1. palladium gold bismuth antimonide (Pd3AuBi6Sb2) (space group R-3), (0001) surface plane, 7.9 Å film: hybrid DFT (HSE06) (remark: doubtful: the cells may differ in a second way, such as a distortion that only some of them made, so their differences needn't come from the stated change) density of states N(E) averaged over approximately E_F ± 0.2 eV 0.415 states/eV per atom